Calculated properties

| formula | system | theory | remark | E_t − E_v (0/-2), 4H-SiC [eV] | E_t − E_v (-1/-2), 4H-SiC [eV] |
|---|---|---|---|---|---|
| C on Si's site near the interface of nitrided SiO2 on the polar faces of 4H-SiC | 4H-SiC (0001) Si-face/SiO₂ after nitridation, interface 1, 0.7 Å into the 4H-SiC | r²SCAN | one site in one model; one charge is only metastable; the same calculation in HSE06 missed its lab check | 2.61 | 2.76 |